DFT results

Formula, Space group, Case, Method, Remark, Site spin magnetisation (Voronoi-cell integration) [electrons]
HfO₂ (hafnium(IV) oxide), "Pca2₁, #29", "Al_Hf–Y_Hf center, charge -1, spin 1/2, about C1 symmetry, nucleus: Y with 7 O at 2.13 to 2.56 Å, part of the defect, 2.56 Å from the atom with the most spin", r2SCAN on HSE06 geometries, this charge is never the stable one; the electron may be partly the host's own, 0.001
4H-carborundum, -, "Cl_C–Si_C center, 4H polytype, charge +2, spin 1/2, on the hexagonal site of C and the quasi-cubic site of C, about Cs symmetry, nucleus: C with 4 Si at 1.87 to 1.90 Å, 4.37 Å from the atom with the most spin, mean of 2 alike", r2SCAN on HSE06 geometries, -, 0.013
elemental silicon-I, -, "Pt_Si–Naᵢ center, charge 0, spin 1/2, about C1 symmetry, nucleus: Si with 1 Pt at 2.33 Å and 3 Si at 2.33 to 2.38 Å, 2.33 Å from the atom with the most spin", PBEsol on HSE06 geometries, the ground state is unsure, 0.108